CF2O(ads) → CFO(ads) + F(ads) on the Rh(100) surface; harmonic transition-state theory on RPBE//rev-vdW-DF2; log10 of the backward rate constant in s⁻¹ (300 °C, per site at unit coverages) 3.8; log10 of the reaction probability per collision from the gas (300 °C) -6.9
amorphous In-Ga oxide (In:Ga = 1:5), O atom (bonded to 3 Ga; 2.21 Å from the defect) at an O vacancy with two H 3.9 and 4.1 Å away (charge 0; as two H on metals; the missing O was bonded to 3 Ga; the metals nearest to the vacant site are Ga at 2.1 Å, Ga at 2.1 Å, Ga at 2.8 Å, Ga at 2.9 Å and Ga at 2.9 Å); HSE06 on r2SCAN geometries (remark: such values missed their lab check; a learned potential made the glass; includes a lasting rearrangement of the glass); quadrupole coupling C_Q of ¹⁷O -3.95 MHz
In2O3 (amorphous), O atom (bonded to 3 In; 3.48 Å from the defect) at interstitial H (charge -1; as a hydroxyl; nearest metals In at 2.5 Å, In at 2.6 Å, In at 2.8 Å, In at 2.8 Å and In at 3.0 Å); r2SCAN (remark: such values missed their lab check; a learned potential made the glass; it may ionize in a larger cell; metals trap two of the electrons, and in HSE06 such forms are almost never as stable as charge +1; includes a lasting rearrangement of the glass); quadrupole coupling C_Q of ¹⁷O 1.76 MHz; field-gradient asymmetry η 0.64
amorphous phase of In-Ga-Zn-O with 4:1:1 cation stoichiometry, In atom (neighbours O at 2.07, 2.13, 2.17, 2.18, 2.33 and 2.45 Å; nearest metal Ga at 3.00 Å; 3.94 Å from the defect) at interstitial H (charge +1; as a hydroxyl; nearest metals Ga at 2.3 Å, Ga at 2.6 Å, In at 2.7 Å, Zn at 3.2 Å and In at 3.2 Å); LAK on r2SCAN geometries (remark: such values missed their lab check, which had only other elements; a learned potential made the glass; the sign means little, as η is near 1); quadrupole coupling C_Q of ¹¹⁵In 236 MHz; field-gradient asymmetry η 0.99
zinc-blende ZnS [F-43m], S(Zn) defect, total spin moment of 0 μB in the 0 charge state and 1 μB in the -1 charge state; r2SCAN (remark: a lower electronic state was found; such energies were too low in their lab check); vertical photoionization energy (electron release from charge -1) 2.03 eV; vertical emission energy if radiative (hole capture at charge -1) 0.68 eV
reaction AlH(CH3)2* → AlH(CH3)* + CH3* on Al/Co-terminated CoAl(110) precovered with 6.6 CO per nm², lateral cell area: 0.91 nm²; RPBE//rev-vdW-DF2 (remark: this method puts whole depositions too far uphill); reaction energy (each species adsorbed separately) -0.20 eV
reaction Zr(MeCp)2* → Zr(cyclo[C(CH2)CHCHCHCH])(MeCp)* + H* on Si-terminated ZrSi2(021) (axes c < a < b); harmonic transition-state theory on RPBE//rev-vdW-DF2; log10 of the forward rate constant in s⁻¹ (200 °C) -2.3; log10 of the forward rate constant in s⁻¹ (300 °C) 0.1; log10 of the forward rate constant in s⁻¹ (400 °C) 1.9; log10 of the backward rate constant in s⁻¹ (300 °C, per site at unit coverages) -0.5
monoclinic HfO2, (Nb(Hf) + V(O)) complex, charge +2, spin 1/2, on the O site with 3 Hf at a mean 2.08 Å, about C1 symmetry, nucleus: Hf with 7 O at 2.04 to 2.30 Å, 3.48 Å from the atom with the most spin; HSE06 (remark: hardly checked against measurements for such a metal; the isotropic part lacks core polarization); principal ¹⁷⁷Hf hyperfine value (smallest in size) 18.6 MHz; principal ¹⁷⁷Hf hyperfine value (middle in size) 19.4 MHz; principal ¹⁷⁷Hf hyperfine value (largest in size) 21.6 MHz
interstitial C near the interface of SiO2 on the polar faces of 4H-SiC (model 3), 4.9 Å into the amorphous SiO2 from interface 1, the Si face, (0001), of 4H-SiC against SiO2, bonded to 1 O + 1 Si at charge +2, bonded to 1 O + 2 Si at charge -1, Fermi level at the VBM of 4H-SiC, against graphite; HISS (remark: one site in one model; not checked against measurements); formation energy (charge +1) 4.45 eV
cubic BN, cobalt interstitial migration, path: the lowest for long-range travel, charge +1; HSE06 (remark: a rival form or path lies close; not checked against measurements); migration volume (positive if pressure raises the barrier) 2.4 Å³; slope of the migration barrier with tensile biaxial strain in the (001) plane (minimum over orientations) -112 meV/%; slope of the migration barrier with tensile biaxial strain in the (001) plane (maximum over orientations) -56 meV/%; slope of the migration barrier with tensile strain under uniaxial stress along [110] (minimum over orientations) -200 meV/%; slope of the migration barrier with tensile strain under uniaxial stress along [110] (maximum over orientations) 144 meV/%
wurtzite ZnO [P6_3mc], (Na(Zn) + Si(Zn)) complex, ground-state configuration in each charge state; DD-r2SCAN (remark: not checked against measurements); lowest principal value of the elastic dipole (positive if it expands the crystal) (charge +1, Fermi level at the valence band top) 0.9 eV; middle principal value of the elastic dipole (positive if it expands the crystal) (charge +1, Fermi level at the valence band top) 2.7 eV; highest principal value of the elastic dipole (positive if it expands the crystal) (charge +1, Fermi level at the valence band top) 5.0 eV
clean monoclinic ZrO2(-111) slab, F atom (bonded to Cl, and to Zr of the surface; one of 2 alike) of intact adsorbed ClF3, at a coverage of 0.75/nm²; PBEsol ΔSCF on r2SCAN+rVV10 geometries (remark: its lab check passed, but had no case like this; at best metastable, as a reacted form is lower; less sure, as electrons probably drifted into a level that the hole pulls down); core-level F 1s binding energy (from the vacuum level of the adsorbate-free surface, calibrated to one measured line) 689.83 eV
zircon-type HfSiO4, (F(O) + N(O)) complex, ground-state configuration in each charge state; DD-r2SCAN (remark: the supercell may bias an open shell's anisotropy; not checked against measurements); slope of the formation energy with tensile biaxial strain in the (001) plane (charge +1, Fermi level at the valence band top) -75 meV/%; slope of the formation energy with tensile strain under uniaxial stress along [100] (charge +1, Fermi level at the valence band top, minimum over orientations) -99 meV/%; slope of the formation energy with tensile strain under uniaxial stress along [100] (charge +1, Fermi level at the valence band top, maximum over orientations) 28 meV/%
solid Ca(C5Me5)2(C4H10O) (C4H10O has SMILES CCOCC), molecular crystal, space group P212121, 4 formula units per primitive cell, hypothetical packing copied from the Sr analogue, an ordered model of a disordered crystal; r2SCAN-D4//rev-vdW-DF2 (remark: the same calculation in rev-vdW-DF2 missed its lab check on differences between like compounds); static sublimation energy (no vibrations) 127.5 kJ/mol; sublimation enthalpy at 298 K (estimated as the static energy minus 2RT) 122.5 kJ/mol; D4 dispersion part of the static sublimation energy 81.2 kJ/mol
w-AlN, (Hf(Al) + Hf(Al)) complex, charge +1, spin 1/2, about Cs symmetry, nucleus: N with 3 Al at 1.88 to 1.89 Å and 1 Hf at 2.08 Å, 2.08 Å from the atom with the most spin, mean of 2 alike; PBEsol on HSE06 geometries; isotropic ¹⁴N hyperfine coupling a 7.68 MHz; axial ¹⁴N hyperfine coupling b (A∥ = a + 2b) 1.48 MHz; quadrupole coupling eQVzz/h of ¹⁴N -0.87 MHz; net spin on the atom (in its Voronoi cell) 0.033 electrons
zinc-blende InP [F-43m], B on P's site, neutral, 2 unpaired electrons; r2SCAN (remark: rough, as its electronic state depends on the k-points; sensitive to a small gap between the defect's levels); on-site force constant of B (softest direction) 5.7 eV/Å²; on-site force constant of B (intermediate direction) 5.7 eV/Å²; on-site force constant of B (stiffest direction) 11.0 eV/Å²